Computed values

Within DFT-r2SCAN, the Ir interstitial in vanadium aluminum carbide (space group P6_3/mmc) is found to have a magnetic moment of Ir of 0 μB, a relaxation volume of 17.8 Å³, a shortest Ir-Al distance of 2.25 Å and a shortest Ir-V distance of 2.48 Å.